Calculated properties

Q: What does PBEsol give for Fe substituting for Ni (next to 8 Zn) in Ni5Zn2Al3 (P4/mmm) (20% Fe)?
A: The D(E) averaged from about 0.4 eV below to about 0.4 eV above E_F is 0.560 states/eV per atom, the DOS spin polarization near E_F is -16.78 %, the cell spin magnetic moment is 2.325 Bohr magnetons and the maximum spin magnetic moment on a single atom is 2.507 Bohr magnetons.

Q: What does PBEsol give for ScCd3 (P63/mmc)?
A: The D(E) averaged from about 0.4 eV below to about 0.4 eV above E_F is 0.571 states/eV per atom.

Q: What does MS2 give for a Cu substitutional on Fe (Cu_{Fe}) (site 1 of 2) in Fe2CoNiB4 (Pm) (25% Cu) (remark: doubtful)?
A: The D(E) averaged from about 0.4 eV below to about 0.4 eV above E_F is 0.361 states/eV per atom, the DOS spin polarization near E_F is -1.28 %, the cell spin magnetic moment is 2.09 Bohr magnetons and the maximum spin magnetic moment on a single atom is 1.066 Bohr magnetons.

Task: estimate the PBEsol result for orthorhombic TiNiSi.
Answer: D(E) averaged from about 0.4 eV below to about 0.4 eV above E_F 0.553 states/eV per atom

Q: What does PBE give for C substituting for N in HfZrN2 (P-6m2) (12.5% C)?
A: The D(E) averaged from about 0.4 eV below to about 0.4 eV above E_F is 0.251 states/eV per atom.

Task: estimate the r2SCAN result for neutral antisite Os on the Al sublattice (Os_{Al}) (site 5 of 7) in Al13Os4 (P-1) (34-atom cell).
Answer: D(E) averaged from about 0.4 eV below to about 0.4 eV above E_F 0.223 states/eV per atom

Q: What does LDA give for a neutral vacancy on the Al sublattice (V_{Al}) (site 1 of 2) in Ni3Al4 (P-1) (35-atom cell)?
A: The D(E) averaged from about 0.4 eV below to about 0.4 eV above E_F is 0.521 states/eV per atom.

Q: What does LDA give for a neutral vacancy on the Al sublattice (V_{Al}) (site 3 of 6) in Al3N2P (P3m1) (36-atom cell)?
A: The D(E) averaged from about 0.4 eV below to about 0.4 eV above E_F is 0.168 states/eV per atom.